Computed values

Hg2Cd3S3Te2 (I-4m2) was studied in vdW-DF3-opt1, where its formation energy equals -0.37 eV per atom.
BiAg3Rb2NaSb (R3m) was studied in DFT (r2SCAN), where its formation energy equals -0.28 eV per atom.
Within DFT-PBEsol, GaZnAgPd (F-43m) is found to have a formation energy of -0.31 eV per atom.
Within DFT (r2SCAN), NiPt2Ta (I4/mmm) is found to have a formation energy of -0.69 eV per atom.